Q: What does r2SCAN meta-GGA give for monoclinic Zn₃AsBr₃ (space group Pm)?
A: The mean atomic volume is 27.5 Å³/atom.

Task: estimate the MACE-MPA-0+D3(BJ) (machine-learned potential) result for Al8P5Sb3 (space group Pm) (+2.25% biaxial strain in the (010) plane).
Answer: mean atomic volume 23.6 Å³/atom

Q: What does SG4 give for tetragonal Ga₃N₂As (space group I4̄m2)?
A: The mean atomic volume is 14.5 Å³/atom.

Task: estimate the MACE-MPA-0 (machine-learned potential) result for rhombohedral Ga₃BP₄ (space group R3m) (at 10 GPa).
Answer: mean atomic volume 16.8 Å³/atom

Task: estimate the r2SCAN meta-GGA result for Ba2PI (space group R3m).
Answer: mean atomic volume 40.7 Å³/atom

Task: estimate the r2SCAN+SOC result for tetragonal intermetallic InSn (space group P4/mmm) ([100] axis strained uniaxially by -1%) (remark: doubtful: the k-mesh, or the interpolation on it, may be too coarse).
Answer: mean atomic volume 26.8 Å³/atom

Q: What does vdW-DF-C09 give for LaAg2Au2 (space group Immm)?
A: The mean atomic volume is 21.0 Å³/atom.

Task: estimate the vdW-DF2 result for trigonal Al₂NP (space group P3m1) (-1% (0001) biaxial strain).
Answer: mean atomic volume 15.6 Å³/atom

Q: What does r2SCAN meta-GGA give for BaMn2NAs (space group I4mm) (remark: doubtful)?
A: The mean atomic volume is 16.9 Å³/atom.

Q: What does r2SCAN meta-GGA give for cubic lanthanum gold germanide (La₂AuGe) (space group Fm3̄m)?
A: The mean atomic volume is 26.9 Å³/atom.

Q: What does WC give for rhombohedral intermetallic CaPdAuZn (space group R3m)?
A: The mean atomic volume is 20.1 Å³/atom.

Q: What does HISS give for CoCu2In2 (space group P3m1) (at 16 GPa)?
A: The mean atomic volume is 14.9 Å³/atom.